| Crystal | Space group | Case | Functional | Remark | Result |
|---|---|---|---|---|---|
| BaNi2Sn2O7 | I4/mmm | F substituting for O (6-fold site), 1 in 14 | DFT-r2SCAN | not the ground state | unit cell dimension a 4.166 Å; c-axis lattice parameter 17.21 Å; mean dopant-site bond length (CN = 2) 2.191 Å; relative change in mean atomic volume 2.078 % |
| Sb₂AsS₂ | C2/m, #12 | ruthenium on the antimony site (3-fold site), sublattice concentration 1/12 | r2SCAN+D3(BJ) | - | unit cell dimension a 10.69 Å; lattice parameter b 3.908 Å; c-axis lattice parameter 12.23 Å; mean dopant-site bond length (CN = 3) 2.343 Å; relative change in mean atomic volume -2.960 % |
| Ba₃Pt₇B₂ | C2/m, #12 | carbon on the boron site, sublattice concentration 1/6 | DFT-r2SCAN | - | unit cell dimension a 10.03 Å; lattice parameter b 5.725 Å; c-axis lattice parameter 8.550 Å; mean dopant-site bond length (CN = 6) 2.632 Å; relative change in mean atomic volume 1.703 % |
| La₄Ni₃Pb₄ | R3, #146 | potassium on the lanthanum site (7-fold site), sublattice concentration 1/12 | DFT-r2SCAN | - | unit cell dimension a 9.814 Å; c-axis lattice parameter 10.50 Å; mean dopant-site bond length (CN = 7) 3.329 Å; relative change in mean atomic volume 0.123 % |
| CeNi₉Si₂ | I4₁/amd, #141 | - | DFT-r2SCAN | - | unit cell dimension a 9.700 Å; c-axis lattice parameter 6.131 Å |
| Ti₄MoAl₃ | P4/mmm, #123 | lead on the aluminum site (site 2 of 3), sublattice concentration 1/12 | DFT-r2SCAN | - | unit cell dimension a 4.297 Å; c-axis lattice parameter 7.016 Å; mean dopant-site bond length (CN = 12) 2.891 Å; relative change in mean atomic volume 1.566 % |
| sulphotsumoite (Bi₃Te₂S) | - | tungsten on the bismuth site (next to 3 S), 16.7% W doping | r2SCAN+rVV10 | - | unit cell dimension a 4.212 Å; c-axis lattice parameter 23.89 Å; mean dopant-site bond length (CN = 3) 2.601 Å; relative change in mean atomic volume -4.980 % |
| SrNiSi₂ | R3̄m, #166 | arsenic on the silicon site, sublattice concentration 1/16 | DFT-r2SCAN | - | unit cell dimension a 3.911 Å; c-axis lattice parameter 17.20 Å; mean dopant-site bond length (CN = 6) 2.566 Å; relative change in mean atomic volume 0.242 % |
| Y₂Sc₁₂Se₁₅S | P4̄m2, #115 | - | DFT-r2SCAN | - | unit cell dimension a 7.718 Å; c-axis lattice parameter 10.91 Å |
| iridium | C2/m, #12 | - | DFT-r2SCAN | - | unit cell dimension a 4.711 Å; lattice parameter b 2.720 Å; c-axis lattice parameter 6.851 Å |
| CsRbCd₂Sb₂ | P4mm, #99 | silicon on the antimony site (site 1 of 2), sublattice concentration 1/8 | DFT-r2SCAN | - | unit cell dimension a 4.870 Å; c-axis lattice parameter 8.945 Å; mean dopant-site bond length (CN = 4) 2.775 Å; relative change in mean atomic volume -1.934 % |
| LuSeO3Cl | Pnma | S substituting for O (2-fold site), 1 in 12 | DFT-HSE06 | - | unit cell dimension a 7.702 Å; lattice parameter b 6.842 Å; c-axis lattice parameter 8.746 Å; mean separation between the doped site and its nearest neighbour (NN) 2.108 Å; relative change in mean atomic volume 5.766 % |